Li2SrSiO4 (P3121) was studied in r2SCAN, where its formation energy equals -2.90 eV per atom.
In3Se2 (R-3m) was studied in r2SCAN, where its formation energy equals -0.40 eV per atom.
Within r2SCAN, Ca2YbO3 (P-3m1) is found to have a formation energy of -3.20 eV per atom.
Within r2SCAN+rVV10, ScInS3 (Cmc21) is found to have a formation energy of -1.44 eV per atom.
PbAl2Br8 (C2/m) was studied in r2SCAN+rVV10, where its formation energy equals -1.19 eV per atom.
Zr2Be2Hg (Cmmm) was studied in r2SCAN, where its formation energy equals -0.28 eV per atom.
Within r2SCAN, Tb4Zn3Al (Pmmm) is found to have a formation energy of -0.41 eV per atom.
Within r2SCAN+rVV10, AgSb2As (P4mm) is found to have a formation energy of 0.12 eV per atom.
Ni3Sn (Pmmn) was studied in r2SCAN, where its formation energy equals -0.12 eV per atom. Experiment gives Ni3Sn (LT, P63/mmc) a formation enthalpy of -93.8 kJ/mol (298 K).
C15 CaNi2 (Fd-3m) was studied in r2SCAN, where its formation energy equals -0.12 eV per atom.
Within r2SCAN, FeCoP (Pnma) is found to have a formation energy of -0.43 eV per atom.
Bi4Te3 (R-3m) was studied in r2SCAN+rVV10, where its formation energy equals -0.19 eV per atom.
TaVO5 (P212121) was studied in r2SCAN+rVV10, where its formation energy equals -2.83 eV per atom.
Within r2SCAN, U2PtC2 (I4/mmm) is found to have a formation energy of -0.49 eV per atom.
Al3VO6 (R3) was studied in r2SCAN+U, where its formation energy equals -3.15 eV per atom.
Na4Sr2TiAs4 (Cmc21) was studied in HSE06, where its formation energy equals -0.89 eV per atom.
Within r2SCAN, HfZrOs2 (Fm-3m) is found to have a formation energy of -0.74 eV per atom.
Within r2SCAN+rVV10, Y3Au3Sb4 (I-43d) is found to have a formation energy of -0.94 eV per atom.
TmTe5 (Cmcm) was studied in vdW-DF-cx, where its formation energy equals -0.50 eV per atom.
Within r2SCAN, YAuIn2 (I4/mmm) is found to have a formation energy of -0.64 eV per atom.
Ca4Pd5PtP6 (Immm) was studied in r2SCAN, where its formation energy equals -1.03 eV per atom.
Within r2SCAN, BaTiOF4 (Pbcm) is found to have a formation energy of -3.91 eV per atom.
Y2AlGe3 (Pnma) was studied in PBEsol, where its formation energy equals -0.72 eV per atom.
BaAlBO4 (P21/c) was studied in r2SCAN, where its formation energy equals -3.01 eV per atom.
Y2In (P63/mmc) was studied in r2SCAN+rVV10, where its formation energy equals -0.50 eV per atom.
Within r2SCAN, MgMnO4 (Cmcm) is found to have a formation energy of -1.90 eV per atom.
Cu2SiO3 (Cmc21) was studied in HSE06, where its formation energy equals -1.59 eV per atom.
MgSi2O5 (Pbam) was studied in r2SCAN, where its formation energy equals -2.90 eV per atom.
Within HSE06+D3, chalcopyrite CdSnP2 (I-42d) is found to have a formation energy of -0.13 eV per atom. Measurements on it find a formation enthalpy of -89.8 kJ/mol.
kesterite Ag2FeSnS4 was studied in r2SCAN, where its formation energy equals -0.39 eV per atom. Experimentally, Ag2FeSnS4 (phase not stated) has a formation enthalpy of -330.18 kJ/mol (298 K, from EMF temperature dependence, 298-411 K).
Within r2SCAN+U, Y3CuO6 (P-1) is found to have a formation energy of -3.12 eV per atom.
Mg2SnGeAs4 (I-4) was studied in r2SCAN+rVV10, where its formation energy equals -0.37 eV per atom.